With SevenNet-0 (machine-learned potential), we obtain for YIn2 (P4/nmm, #129) a bulk elastic modulus of 52 GPa.
Calculations on Mg4TeSe3 (P-43m, #215) with r2SCAN yield a CBM effective mass of 0.26 m_0.